1. gaseous BBr3(SMe2), name: tribromo(dimethyl sulfide)boron: ωB97M-V//ωB97X-D3(BJ) (remark: not checked against measurements) vertical ionization energy 9.52 eV, adiabatic electron affinity (the anion is in loosely held pieces) 0.96 eV, anion vertical detachment energy (the anion is in loosely held pieces) 4.52 eV
2. a single Cu adatom on bare InAs(110): rev-vdW-DF2 (remark: the same calculation in r2SCAN+rVV10 missed its lab check on barriers; the adatom is metastable, as it's lower once it enters or rearranges the surface) hopping diffusion barrier in the easiest direction 0.209 eV, hopping diffusion barrier in the second easiest direction 0.858 eV